Simulation summary

optPBE-vdW gives CSi₃ in P6̄m2, hexagonal a density of states within about 0.2 eV of the Fermi level of 0.133 states/eV per atom.